Simulation summary

Cu6Al5 (space group Cmmm)
functional: r2SCAN meta-GGA
interband part of Im ε(ω) at a photon energy of 3 eV: 16
interband part of Im ε(ω) at a photon energy of 5 eV: 5.7

C11H15NO2 (space group P21)
functional: HSE06 hybrid DFT
calculated energy band gap: 5.31 eV

ordered Ge0.75Si0.25Te (space group Pmn2_1)
functional: r2SCAN+rVV10
average Bader charge of Ge: 0.39 e
average Bader charge of Si: 0.41 e
average Bader charge of Te: -0.40 e

TiNiGe2 (space group P4/nmm)
functional: r2SCAN meta-GGA
real part of the relative permittivity at 633 nm: 4.8
imaginary part of the relative permittivity at 633 nm: 23

C10H12N4O5S2Zn (space group C2/c)
functional: r2SCAN+rVV10
shortest O–H bond length: 0.99 Å
shortest N–H bond length: 1.02 Å
shortest C–H bond length: 1.08 Å
shortest C–O bond length: 1.25 Å
shortest C–N bond length: 1.33 Å
NN C–C separation: 1.35 Å

C17H12Cl2N2O2Pb (space group P-1)
functional: r2SCAN+rVV10 shifted to the HSE06 gap
n(0): 1.85
high-frequency dielectric constant ε∞: 3.41
real refractive index (589 nm): 1.91
birefringence in the long-wavelength limit: 0.216
Δn(589 nm): 0.251
Abbe number: 19

C16H14ClNO3S (space group P1)
functional: HSE06 hybrid DFT
calculated energy band gap: 3.29 eV

GdCu2Si2 (space group I4/mmm)
functional: r2SCAN meta-GGA
5d-projected local density of states at the Fermi level per eV per gadolinium atom: 0.36
4f-projected local density of states at the Fermi level per eV per gadolinium atom: 0.038
3d-projected local density of states at the Fermi level per eV per copper atom: 0.083
3p-projected local density of states at the Fermi level per eV per silicon atom: 0.23

LaMg2Pd (space group Cmcm)
functional: r2SCAN meta-GGA
volume: 23.8 Å³ per atom

RbAgBeBr4 (space group P2_1/m)
functional: r2SCAN+rVV10
electron effective mass at 9° from the normal to the ab plane: 0.45 m0
electron mass transverse to that direction: 0.35 m0

SrLaPtAu (space group Amm2)
functional: r2SCAN meta-GGA
volume: 27.0 Å³ per atom

Hf3TaGa2 (space group Fmm2)
functional: r2SCAN meta-GGA
NN Ga–Ga separation: 2.60 Å
shortest Hf–Ga bond length: 2.79 Å
shortest Ta–Ga bond length: 2.80 Å

(C4H10N2)(C6H6O2) (space group P-1)
functional: HSE06 hybrid DFT
calculated energy band gap: 4.15 eV

A-site-ordered perovskite CeCu3Cr4O12
functional: r2SCAN+U
bulk-to-shear modulus ratio: 1.97
longitudinal wave speed cL: 7.83 km/s
shear wave velocity: 4.31 km/s
mean sound speed: 4.80 km/s
Debye temperature θD: 670 K
amorphous limit of the lattice thermal conductivity: 2.0 W/mK

La2Pt4GaAl (space group P-3m1)
functional: r2SCAN meta-GGA
gallium 4s occupation number per atom: 1.2
Ga 4s-band center vs. EF (occupied states): -7.28 eV
gallium 4p occupation number per atom: 2.1
Ga 4p-band center vs. EF (occupied states): -3.67 eV
aluminum 3p occupation number per atom: 2.1
Al 3p-band center vs. EF (occupied states): -3.61 eV

GdPd2O4 (space group I4_1/a)
functional: r2SCAN meta-GGA
gadolinium 5d occupation number per atom: 1.1
Gd 5d-band center vs. EF (occupied states): -3.66 eV
gadolinium 4f occupation number per atom: 7.1
Gd 4f-band center vs. EF (occupied states): -2.91 eV
palladium 4d occupation number per atom: 8.4
Pd 4d-band center vs. EF (occupied states): -2.81 eV